Computed values

Q: What does PET-MAD-S 1.6 (machine-learned potential) give for Rb2PdAsP (space group P21/m) (+2.4% biaxial strain in the (001) plane)?
A: The strain energy is 2.435 meV per atom and the average of the two in-plane principal stresses (tension taken as positive) is 0.505 GPa.